r2SCAN predicts that a cubic Cl$_{2}$Sr(211) slab has a surface energy of 0.35 J/m2. r2SCAN predicts that a CuGaMn$_{2}$(110) slab [P4/mmm] has a surface energy of 1.36 J/m2.